DFT results

triclinic Au<sub>2</sub>Cu<sub>13</sub> intermetallic (P-1) | EAM (force field) | Hill-averaged shear modulus G<sub>H</sub>: 51.26 GPa | modulus of elasticity (Hill average): 140.5 GPa | ν<sub>VRH</sub>: 0.371 | aggregate compressional wave velocity V<sub>P</sub>: 4.777 km s⁻¹ | polycrystalline shear wave velocity: 2.165 km s⁻¹ | elastic-constant Debye temperature T<sub>D</sub>: 314.4 K
trigonal LaNiO<sub>6</sub>I (P312), (11-20) face, 5.2 Å film | HSE12s | VBM depth below vacuum: 6.90 eV
MgZr2, (10-11) film, about 14 Å thick, with Ca for the outermost Mg | DFT (LDA) | workfunction: 3.55 eV
tetragonal Fe<sub>4</sub>Pt<sub>5</sub> intermetallic (I4/mmm), (1 1 0) face, 22.7 Å film | DFT-PBEsol | DOS near E<sub>F</sub> (about ±0.2 eV): 1.037 states/eV per atom | spin polarization P close to the Fermi level: -54.49 % | highest spin moment of any atom: 3.163 Bohr magnetons